{"compound": "Na2O4S (V)", "method": "PBE", "magnetic moment [μB/atom]": 0.00}
{"compound": "ordered Cs0.5Rb0.5NbCl3", "space_group": "Fm-3m, cubic", "method": "r2SCAN", "magnetic moment [μB/atom]": 0.00}